Co3OF4 [Cmcm] | r2SCAN+U | ρ: 4.44 g/cm^3 | energy above the convex hull of competing phases: 78 meV/atom
tetragonal Ba2Mn3FeAs4 [#132] | r2SCAN | ρ: 5.76 g/cm^3 | energy above the convex hull of competing phases: 41 meV/atom | cohesive energy: 3.86 eV/atom | density of states at the Fermi level: 0.34 per eV per atom
triclinic ScTi6Cl14 [#1] | r2SCAN+U+rVV10 | ρ: 2.88 g/cm^3 | energy above the convex hull of competing phases: 21 meV/atom
CsLiSn2S5 [P1] | r2SCAN | ρ: 3.41 g/cm^3 | energy above the convex hull of competing phases: 31 meV/atom | cohesive energy: 3.48 eV/atom
monoclinic CoAsO4 [#13] | r2SCAN+U | ρ: 6.23 g/cm^3 | energy above the convex hull of competing phases: 61 meV/atom
VBO4 [I41/amd] | PBE | ρ: 4.28 g/cm^3 | energy above the convex hull of competing phases: 228 meV/atom | cohesive energy: 6.15 eV/atom
tetragonal GdNiIrSi2 [#119] | r2SCAN | ρ: 9.72 g/cm^3 | energy above the convex hull of competing phases: 35 meV/atom | cohesive energy: 5.99 eV/atom | density of states at the Fermi level: 0.39 per eV per atom
triclinic Hg2PtI6 [#2] | optB86b-vdW | ρ: 6.84 g/cm^3
tetragonal Ba2FeReO6 [#139] | r2SCAN+U | ρ: 7.59 g/cm^3 | energy above the convex hull of competing phases: -58 meV/atom | density of states at the Fermi level: 0.28 per eV per atom
cubic SrGeO3 [#221] | r2SCAN+rVV10 | ρ: 6.34 g/cm^3 | energy above the convex hull of competing phases: 42 meV/atom | cohesive energy: 5.44 eV/atom; vs measured: SrGeO3 (triclinic, P-1): density 4.47 g/cm³ (direct density measurement)
K2Ni3Se4 [Fddd] | r2SCAN+rVV10 | ρ: 4.68 g/cm^3 | energy above the convex hull of competing phases: -34 meV/atom | cohesive energy: 3.78 eV/atom
Cs6Te2S [P42/mnm] | PBE | ρ: 2.96 g/cm^3 | energy above the convex hull of competing phases: 91 meV/atom | cohesive energy: 2.30 eV/atom
monoclinic Na6PdI8 [#12] | r2SCAN+rVV10 | ρ: 4.12 g/cm^3 | energy above the convex hull of competing phases: 67 meV/atom | cohesive energy: 2.69 eV/atom
Fe3GaTe2 [P63/mmc] | r2SCAN | ρ: 6.62 g/cm^3 | energy above the convex hull of competing phases: 90 meV/atom | cohesive energy: 3.67 eV/atom | density of states at the Fermi level: 0.61 per eV per atom
tetragonal LaCuSiSe4 [#82] | r2SCAN+rVV10 | ρ: 5.31 g/cm^3 | cohesive energy: 4.52 eV/atom
tetragonal FeNi2Pt [#123] | r2SCAN+rVV10 | ρ: 12.61 g/cm^3 | energy above the convex hull of competing phases: -20 meV/atom | cohesive energy: 5.45 eV/atom | density of states at the Fermi level: 0.54 per eV per atom